orthorhombic Be2PN3 in Cmc2_1, orthorhombic
functional: PET-OMat-S (machine-learned potential)
volume per atom: 7.9 Å³ per atom

hexagonal Ti4AuAsN2 in P-6m2, hexagonal
functional: r²SCAN
D(E) averaged from about 0.2 eV below to about 0.2 eV above EF: 0.424 states/eV per atom

rhombohedral BaBiSeS in R3m, rhombohedral
functional: PET-OMat-S (machine-learned potential)
heat of formation: -1.00 eV/atom

trigonal gallium aluminum arsenide (GaAl2As3) in P3m1, trigonal, +2.4% biaxial strain in the (0001) plane
functional: PBEsol
electron band mass: 0.06 mₑ

monoclinic C5FeO5 in C2/c, monoclinic, at 1.5 GPa
functional: HSE06+D3
theoretical min. direct gap: 4.843 eV

zincblende cadmium(II) selenide in F-43m, cubic
functional: GW (G0W0 from PBE)
theoretical min. direct gap: 1.266 eV
observed: band gap 1.7 eV (sphalerite, 300 K, direct)

trigonal potassium iridium selenide (KIrSe2) in P-3m1, trigonal
functional: r²SCAN
electron band mass: 0.38 mₑ

triclinic C20H10N2 in P-1, triclinic, at 1.5 GPa
functional: DD-RSH-CAM
theoretical min. direct gap: 1.923 eV

tetragonal iron aluminum germanide (FeAlGe) in I4mm, tetragonal
functional: LDA
heat of formation: -0.20 eV/atom

rhombohedral ordered Cd0.6Mg0.4Se0.8Te0.2 in R3m, rhombohedral
functional: BEEF-vdW
heat of formation: -0.82 eV/atom

orthorhombic intermetallic RhMn3Ag2 in Amm2, orthorhombic
functional: HSE06
remark: not the ground state
D(E) averaged from about 0.2 eV below to about 0.2 eV above EF: 0.390 states/eV per atom
spin polarisation near the Fermi level: -27.66 %
max. atomic spin moment ms: 4.460 Bohr magnetons

CH3F2NOS in P-1
functional: rVV10
electron band mass: 1.26 mₑ

K5PtCuO2 in P4/mmm
functional: PBEsol
volume per atom: 28.3 Å³ per atom

hexagonal intermetallic TiPtIn in P-62m, hexagonal
functional: MACE-MPA-0 (machine-learned potential)
shear modulus (VRH average): 40.68 GPa
E_Hill: 111.4 GPa
elastic tensor component C11: 226.3 GPa
elastic tensor component C12: 143.0 GPa
elastic tensor component C13: 117.4 GPa
elastic tensor component C33: 138.8 GPa

tetragonal lanthanum rhodium aluminum germanide (La2RhAl4Ge2) in I4/mmm, tetragonal
functional: MACE-MPA-0 (machine-learned potential)
elastic tensor component C44: 45.60 GPa
Poisson's ratio (Hill): 0.255
longitudinal wave speed cL in a polycrystal: 5.307 km/s
shear sound speed (polycrystalline): 3.046 km/s
θD from the mean sound velocity: 364.0 K

tetragonal Cd2SeO in P-4m2, tetragonal
functional: r²SCAN
bulk elastic modulus: 72 GPa

trigonal ordered ReS0.5Se1.5 in P3m1, trigonal
functional: r2SCAN+D3(BJ)
D(E) averaged from about 0.2 eV below to about 0.2 eV above EF: 0.939 states/eV per atom

MgPtNiIn in F-43m
functional: revTPSS
D(E) averaged from about 0.2 eV below to about 0.2 eV above EF: 0.519 states/eV per atom
average Fermi velocity: 6.621 10⁵ m/s

monoclinic silver gold germanide (AgAu3Ge) in C2/c, monoclinic, on the lattice of AgAu3Sn
functional: HSE06
D(E) averaged from about 0.2 eV below to about 0.2 eV above EF: 0.247 states/eV per atom

orthorhombic titanium(III) oxybromide in Pmmn, orthorhombic
functional: rVV10
theoretical energy gap: 0.00 eV
observed: band gap 1.65 eV (bulk)

cubic intermetallic RhPtAgAl in F-43m, cubic
functional: PBEsol
remark: without LO-TO splitting
top zone-centre optical mode: 217 cm⁻¹

tetragonal lanthanum zirconium nitride (LaZrN2) in P4/mmm, tetragonal
functional: PBEsol
θD from the mean sound velocity: 517.6 K

tetragonal titanium nickel sulfide (TiNi4S4) in I-42m, tetragonal
functional: HSE12
D(E) averaged from about 0.2 eV below to about 0.2 eV above EF: 0.419 states/eV per atom

hexagonal scandium tin oxide (Sc3SnO2) in P6_3/mmc, hexagonal
functional: r2SCAN+D3(BJ)
heat of formation: -2.33 eV/atom

tetragonal sodium lanthanum titanate in P4/mmm, tetragonal, +1.6% uniaxial strain along [110], other dimensions held
functional: HSEsol
theoretical min. direct gap: 3.548 eV

C14H4Br6N4 in P-1
functional: HSE06+D3(BJ)
lowest zone-centre optic mode frequency (negative when imaginary): 34.37 cm⁻¹

rhombohedral intermetallic Co2Cu4Al in R3m, rhombohedral
functional: EAM (force field)
elastic tensor component C44: 29.28 GPa
Poisson's ratio (Hill): 0.343
longitudinal wave speed cL in a polycrystal: 4.466 km/s
shear sound speed (polycrystalline): 2.182 km/s
θD from the mean sound velocity: 316.8 K

KCN5O2 in Cc, -1.5% biaxial strain in the (001) plane
functional: mTASK
theoretical energy gap: 3.98 eV

orthorhombic indium aluminum arsenide (InAl2As3) in Imm2, orthorhombic, +2% uniaxial strain along [001], other dimensions held
functional: HSE06@PBE
theoretical min. direct gap: 1.626 eV

fluorite-type PtSn2 in Fm-3m, +1.5% biaxial strain in the (111) plane
functional: MS1
theoretical energy gap: 0.00 eV

rhombohedral B6Sb in R-3m, rhombohedral
functional: PBEsol
bulk elastic modulus: 167 GPa

tetragonal intermetallic Fe4CoPd2Ni in I4/mmm, tetragonal
functional: SevenNet-l3i5 (machine-learned potential)
shear modulus (VRH average): 42.43 GPa
E_Hill: 116.7 GPa
elastic tensor component C11: 237.2 GPa
elastic tensor component C12: 86.74 GPa
elastic tensor component C13: 124.3 GPa
elastic tensor component C33: 260.6 GPa